Simulation summary

Compound; Symmetry; System; Method; Remark; Result; measured
Au6Al; R-3, no. 148; -; SevenNet-l3i5 (machine-learned potential); -; formation energy -0.10 eV per atom; -
V3PtN; Pm-3m, no. 221; -; GGA-PBEsol; -; lowest optical phonon at the zone centre (negative if imaginary) 150.6 cm⁻¹; -
CaPdCl4; I4/mcm, no. 140; -; MACE-MPA-0 (machine-learned potential); without LO-TO splitting; highest zone-center phonon frequency 296 cm⁻¹; -
rock-salt CoO; Fm-3m; -0.8% biaxial strain in the (110) plane; PBEsol+SOC; not the ground state; "density of states within about 0.2 eV of the Fermi level 1.943 states/eV per atom; largest spin moment on one atom 2.376 μB; largest orbital moment on one atom, in size 0.185 μB"; unstrained CoO (Fm-3m): ordered moment = 3.8 μB (for Co, bulk)
ordered TaSe0.75S1.25; R3m, no. 160; -; r²SCAN+D3(BJ); -; "density 7.461 g/cm³; mean distance to the nearest neighbour 2.493 Å; lattice constant a 6.809 Å; lattice constant c 18.64 Å"; -
Li3AcAs2; P-3m1, no. 164; -; HSE; -; lowest optical phonon at the zone centre (negative if imaginary) 93.70 cm⁻¹; -
V2PdCu; P4/mmm, no. 123; [001], [110] shear strain component = +3%; HSE; -; calculated band gap 0.00 eV; -
Sn2H2Cl4; P21/c; -; DD-RSH-CAM; -; calculated smallest direct gap 5.815 eV; -
ZnAg2C2O6; P-3; -; r²SCAN+rVV10; -; "density 5.173 g/cm³; mean distance to the nearest neighbour 1.549 Å; lattice constant a 5.073 Å; lattice constant c 5.777 Å; mean distance from the Zn site to its 6 nearest neighbours 2.098 Å"; -
Co2NiGa3; P4/mmm, no. 123; -1.5% (001) biaxial strain; MACE-MPA-0 (machine-learned potential); doubtful: it relaxed to a cell whose proportions differ from the given one's by over 8%; volume 12.0 Å³ per atom; -
Ti2Ru2CoCuAl2; P-4m2; -; PET-OMat-S (machine-learned potential); -; "shear modulus (Hill average) 80.54 GPa; Young's modulus (Hill average) 210.3 GPa; elastic constant C11 299.8 GPa; elastic constant C12 95.75 GPa; elastic constant C13 145.9 GPa; elastic constant C33 249.2 GPa"; -
Sc4TiCd5; P4/mmm, no. 123; -; GGA-PBEsol; -; volume 20.5 Å³ per atom; -
germanium tetrafluoride; C2/c, no. 15; -; HSE06+D3; -; "shortest distance from F to its first shell of neighbours 1.690 Å; longest distance from F to its first shell of neighbours 1.690 Å"; -
MgCd2ZnTe4; Pmm2; -; GGA-PBEsol; -; "hole mass (harmonic mean over directions) 0.219 m_e; shear modulus (Hill average) 15.27 GPa; Young's modulus (Hill average) 40.87 GPa; Poisson's ratio (Hill average) 0.338; longitudinal speed of sound in a polycrystal 3.434 km/s"; -
Mg3CdN2O; P4/mmm, no. 123; -; r²SCAN; -; calculated band gap 0.00 eV; -
Sc5Cu4Al; P4/mmm; -; PET-OMat-S (machine-learned potential); -; formation energy -0.31 eV per atom; -